CdGa2SnO6 [No. 15], (001) surface, film thickness 5.5 Å / DFT-LDA (remark: doubtful: it includes the strain energy of another functional's geometry) / surface energy: 0.87 J/m2
Sr2Pt2Al3 [No. 12], (001) surface, film thickness 12.9 Å / DFT-LDA (remark: doubtful: it includes the strain energy of another functional's geometry) / surface energy: 1.27 J/m2
Sc5As4Se [No. 71], (010) surface, film thickness 8.1 Å / DFT (r2SCAN) / surface energy: 0.71 J/m2
Pt2Ag [P-3m1], (11-20) surface, 12.4 Å film / optB88-vdW (remark: doubtful: it includes the strain energy of another functional's geometry) / surface energy: 1.82 J/m2
CsCl-type LaTl [No. 221], (110) surface, film thickness 8.3 Å / DFT-LDA (remark: doubtful: it includes the strain energy of another functional's geometry) / surface energy: 0.95 J/m2
MnNi5 [No. 189], (10-10) surface, film thickness 14.8 Å / optB88-vdW (remark: doubtful: it includes the strain energy of another functional's geometry) / surface energy: 2.92 J/m2
FePd2Au [No. 123], (110) surface, film thickness 3.9 Å / DFT (r2SCAN) / surface energy: 1.56 J/m2
ordered Sn0.2Ge0.8S0.4Se0.6 [No. 160], (11-20) surface, film thickness 5.9 Å / DFT (r2SCAN) (remark: doubtful: it includes the strain energy of another functional's geometry) / surface energy: 0.30 J/m2
β-USi2 [No. 191], (11-20) surface, film thickness 10.0 Å / PBEsol+SOC (remark: doubtful: differences from other cells or methods may come from unequal k-meshes, smearings or other settings) / surface energy: 1.56 J/m2
ordered Ba0.5Sr0.5Te [No. 123], (110) surface, film thickness 10.2 Å / hybrid DFT (HSE06) / surface energy: 0.27 J/m2
NiSeS [No. 198], (001) surface, film thickness 14.2 Å / r2SCAN+rVV10 (remark: doubtful: it includes the strain energy of another functional's geometry) / surface energy: 0.55 J/m2
Ti2Al [No. 62], (100) surface, film thickness 10.2 Å / HSEsol (remark: doubtful: it includes the strain energy of another functional's geometry) / surface energy: 2.32 J/m2
TaPtZn2 [No. 99], (110) surface, film thickness 4.0 Å / DFT (r2SCAN) / surface energy: 1.81 J/m2
CaFeCoC2 [No. 119], (100) surface, film thickness 8.5 Å / DFT (r2SCAN) / surface energy: 2.18 J/m2
Ti2Ni3Cu3 [No. 155], (10-10) surface, film thickness 7.8 Å / HISS (remark: doubtful: it includes the strain energy of another functional's geometry) / surface energy: 2.21 J/m2
Hf2N [No. 58], (010) surface, film thickness 10.9 Å / PET-OMat-S (machine-learned potential) / surface energy: 2.13 J/m2
ordered CdS0.2Te0.8 [No. 44], (100) surface, film thickness 9.0 Å / DFT (r2SCAN) / surface energy: 0.27 J/m2
AgCu3Al2 [P3m1], (11-20) surface, 4.1 Å film / PET-OMAD-S (machine-learned potential) / surface energy: 1.47 J/m2
Sc5Pd4Zn [No. 123], (110) surface, film thickness 9.2 Å / BEEF-vdW (remark: doubtful: it includes the strain energy of another functional's geometry) / surface energy: 1.22 J/m2
PdCu5Zn6 [No. 65], (010) surface, film thickness 11.4 Å / r2SCAN+D3(BJ) / surface energy: 1.95 J/m2
RhNi3 [No. 139], (100) surface, film thickness 3.5 Å / DFT (PBEsol) / surface energy: 2.58 J/m2
Nb4W3Mo4 [No. 12], (110) surface, film thickness 4.4 Å / HISS (remark: doubtful: it includes the strain energy of another functional's geometry) / surface energy: 3.31 J/m2
IrPdCuGa [No. 216], (110) surface, film thickness 4.2 Å / PET-OMat-S (machine-learned potential) / surface energy: 1.49 J/m2
WGeAs [No. 12], (110) surface, film thickness 12.1 Å / PET-OMAD-S (machine-learned potential) / surface energy: 1.57 J/m2